Simulation summary

Q: What does CCSD(T)//ωB97X-D3(BJ) give for the CoCl2⁺ + AsH3 + 2e⁻ channel in electron ionization of gas-phase CoCl2(AsH3) (remark: not checked against measurements)?
A: The E_th (thermochemical, 0 K) is 11.13 eV.

Q: What does PBE0-D3(BJ)//ωB97X-D3(BJ) give for the gas-phase dissociative ionization e⁻ + TiMe2 → TiMe + CH3⁺ + 2 e⁻ (remark: not checked against measurements)?
A: The E_th (thermochemical, 0 K) is 12.59 eV.

Task: estimate the CCSD(T)//ωB97X-D3(BJ) result for electron-impact ion-pair formation from gas-phase SeO2Cl giving SeO2⁺ and Cl⁻ (remark: not checked against measurements).
Answer: E_th (thermochemical, 0 K) 8.66 eV

Task: estimate the ωB97M-V//ωB97X-D3(BJ) result for the gas-phase dissociative ionization e⁻ + GaMe(NH2) → Ga(NH2)⁺ + CH3 + 2 e⁻ (remark: not checked against measurements).
Answer: E_th (thermochemical, 0 K) 9.56 eV

Q: What does B2GP-PLYP-D3(BJ)//ωB97X-D3(BJ) give for the F-loss channel forming SiBr2⁻ in DEA to gaseous SiFBr2 (remark: not checked against measurements)?
A: The E_th (thermochemical, 0 K) is 3.21 eV.

Task: estimate the r2SCAN-D4//ωB97X-D3(BJ) result for the gas-phase dissociative ionization e⁻ + iPrNH2 → (CH3)2CNH2 + H⁺ + 2 e⁻ (parent molecule: isopropylamine).
Answer: E_th (thermochemical, 0 K) 17.17 eV

Q: What does ωB97M-V//ωB97X-D3(BJ) give for the gas-phase dissociative ionization e⁻ + Htriaz → (CH3)2CHNNNH + iPr⁺ + 2 e⁻ (parent molecule: 1,3-diisopropyltriazene)?
A: The E_th (thermochemical, 0 K) is 10.54 eV.

Q: What does CCSD(T)//ωB97X-D3(BJ) give for the gas-phase dissociative electron attachment e⁻ + Se(OEt) → Se⁻ + OEt (remark: not checked against measurements; a structure keeps a stray imaginary mode)?
A: The E_th (thermochemical, 0 K) is 0.43 eV.

Q: What does CCSD(T)//ωB97X-D3(BJ) give for the gas-phase dissociative electron attachment e⁻ + HfF2 → HfF + F⁻ (remark: not checked against measurements; the spin-orbit correction may lower a closed shell slightly too much)?
A: The E_th (thermochemical, 0 K) is 3.46 eV.

Q: What does r2SCAN-D4//ωB97X-D3(BJ) give for the gas-phase ion-pair formation e⁻ + SnF(OH)2 → Sn(OH)2⁺ + F⁻ + e⁻ (remark: not checked against measurements)?
A: The E_th (thermochemical, 0 K) is 9.06 eV.

Q: What does r2SCAN-D4//ωB97X-D3(BJ) give for the gas-phase dissociative electron attachment e⁻ + GaCl2(dmae) → GaCl2 + dmae⁻ (dmae: 2-dimethylaminoethoxo) (remark: not checked against measurements)?
A: The E_th (thermochemical, 0 K) is 2.87 eV.

Q: What does ωB97M-V//ωB97X-D3(BJ) give for the gas-phase DEA reaction MoHCl4 + e⁻ → MoCl4 + H⁻ (remark: not checked against measurements)?
A: The E_th (thermochemical, 0 K) is 0.47 eV.